{"formula": "hexagonal La2O3", "sg": "P-3m1", "case": "F on O's site next to Zr on La's site, charge +1, spin 1/2, on the O site with 6 La at a mean 2.73 Å, about C1 symmetry, nucleus: Zr with 5 O at 2.06 to 2.16 Å, part of the defect and with the most spin", "xc": "DD-PBE0 on HSE06 geometries", "remark": "not checked against measurements", "CQ(⁹¹Zr) [MHz]": -68.8}
{"formula": "AlN", "case": "substitutional Ti impurity at the Al site neighboring H at an interstitial site, charge +1, spin 1/2, about Cs symmetry, nucleus: Al with 4 N at 1.86 to 1.98 Å and 1 H at 2.08 Å, 3.07 Å from the atom with the most spin", "xc": "PBEsol on HSE06 geometries", "remark": "this charge is never the stable one; the isotropic part lacks core polarization", "a_iso(²⁷Al) [MHz]": 10.6, "axial part b of the aluminum-27 hyperfine interaction (A∥ = A_iso + 2b) [MHz]": 0.39}